r²SCAN+rVV10 run on orthorhombic Sr2GeSi (space group Amm2) finished: computed band gap = 0.00 eV